DFT-PBE predicts that AgZr2 (Fd-3m) has a formation energy of 0.04 eV/atom.
PET-OMat-S (machine-learned potential) predicts that trigonal mercury zinc selenide (HgZnSe2) (P3m1) has a shear modulus (Hill average) of 18.73 GPa, a Young's modulus (Hill average) of 49.64 GPa, an elastic constant C11 of 70.00 GPa, an elastic constant C12 of 36.72 GPa, an elastic constant C13 of 30.72 GPa and an elastic constant C33 of 91.47 GPa.
DFT (LDA) gives orthorhombic GaB5As6 (Pmm2) (-2% [001] uniaxial strain) a volume of 14.4 Å³/atom.
DFT-PBEsol gives monoclinic GeSi2 (C2/m) (under biaxial strain of -4.5% in the (001) plane) a volume of 19.6 Å³/atom.
r2SCANh predicts that Cd2Zn2S3Se (R3m) (-1.5% uniaxial strain along [0001]) has a theoretical smallest direct gap of 1.626 eV.
PET-OMat-S (machine-learned potential) gives NbSi2C3 (I-4m2) (-1% uniaxial strain along [001]) a volume of 11.7 Å³/atom.
DFT (r2SCAN) predicts that trigonal tungsten chromium boride (W3CrB8) (P3m1) has a density of states within about 0.4 eV of the Fermi level of 0.314 states/eV per atom.
MACE-MPA-0 (machine-learned potential) predicts that trigonal BaSc2Si2O8 (P-3c1) has a bulk modulus of 66 GPa.
PET-OMAD-S (machine-learned potential) gives hexagonal K3Sb (P = 4.5 GPa) (remark: without LO-TO splitting) a highest zone-center phonon frequency of 182 cm-1.
DFT-PBEsol gives monoclinic InGa4As3Sb2 (Cm) a volume of 26.0 Å³/atom.
DFT-PBEsol gives hcp Ag (P63/mmc) a density of states within about 0.2 eV of the Fermi level of 0.289 states/eV per atom and a mean Fermi velocity of 12.95 10⁵ m/s.
DFT-PBE predicts that In2AlAs3 (Cc) has an energy relative to the Imm2 order of -2.121 meV/atom.